Calculated properties

Q: What does DFT (r2SCAN) give for Hf4GaSi3 (Pmm2, #25)?
A: The absorption of a small sphere in water (400 to 700 nm) is 13 μm²/μm³ and the absorption of a small sphere in water (700 to 1350 nm) is 5.6 μm²/μm³.

Q: What does DFT (r2SCAN) give for MgCu5Zn7 (Imm2, #44)?
A: The absorption of a small sphere in water (400 to 700 nm) is 11 μm²/μm³ and the absorption of a small sphere in water (700 to 1350 nm) is 2.2 μm²/μm³.

Q: What does DFT (r2SCAN) give for Sc3BiAsO (P21/m)?
A: The absorption of a small sphere in water (400 to 700 nm) is 12 μm²/μm³ and the absorption of a small sphere in water (700 to 1350 nm) is 6.3 μm²/μm³.

Q: What does DFT (r2SCAN) give for Sr2MgCu3Ge4 (P-4m2, #115)?
A: The absorption of a small sphere in water (400 to 700 nm) is 25 μm²/μm³ and the absorption of a small sphere in water (700 to 1350 nm) is 6.4 μm²/μm³.

Task: estimate the DFT (r2SCAN) result for Pd (Fm-3m).
Answer: absorption of a small sphere in water (400 to 700 nm) 15 μm²/μm³ and absorption of a small sphere in water (700 to 1350 nm) 2.8 μm²/μm³

Q: What does DFT (r2SCAN) give for NiRu4P3 (P63mc)?
A: The absorption of a small sphere in water (400 to 700 nm) is 14 μm²/μm³ and the absorption of a small sphere in water (700 to 1350 nm) is 6.0 μm²/μm³.

Q: What does r2SCAN+rVV10 give for CaIrSn (P4/nmm, #129)?
A: The absorption of a small sphere in water (400 to 700 nm) is 17 μm²/μm³ and the absorption of a small sphere in water (700 to 1350 nm) is 4.9 μm²/μm³.

Task: estimate the DFT (r2SCAN) result for La3Rh7P4 (C2/m).
Answer: absorption of a small sphere in water (400 to 700 nm) 14 μm²/μm³ and absorption of a small sphere in water (700 to 1350 nm) 4.9 μm²/μm³

Task: estimate the DFT (r2SCAN) result for Zr2Cu2Ag (P4/mbm, #127).
Answer: absorption of a small sphere in water (400 to 700 nm) 16 μm²/μm³ and absorption of a small sphere in water (700 to 1350 nm) 6.4 μm²/μm³

Task: estimate the DFT (r2SCAN) result for Ca3AuGa3Ge2 (P-62m, #189).
Answer: absorption of a small sphere in water (400 to 700 nm) 13 μm²/μm³ and absorption of a small sphere in water (700 to 1350 nm) 3.0 μm²/μm³

Q: What does DFT (r2SCAN) give for YZn11 (I4_1/amd, #141)?
A: The absorption of a small sphere in water (400 to 700 nm) is 7.4 μm²/μm³ and the absorption of a small sphere in water (700 to 1350 nm) is 3.2 μm²/μm³.

Task: estimate the DFT (r2SCAN) result for Hf2Au2Al (Cmmm).
Answer: absorption of a small sphere in water (400 to 700 nm) 17 μm²/μm³ and absorption of a small sphere in water (700 to 1350 nm) 5.8 μm²/μm³